Calculated properties

Compound, System, Theory, Remark, Hf 4f7/2 binding energy shift relative to the substrate peak [eV]
bare monoclinic HfO2(001), "surface Hf atom (bonded to 6 O, and to N of the adsorbate; 1.1 Å below the adsorbate-free surface's top heavy atom) beside reacted SiMe3(NHSiMe3) (split into C3H10NSi (on Hf) and C3H9Si (on O)), coverage 0.95 per nm²", HSE06 ΔSCF on r²SCAN+rVV10 geometries, "its lab check passed, but had no case like this; the surface is metastable, as it has a lower form; other products may be lower; less sure for a transition metal in a compound", -0.21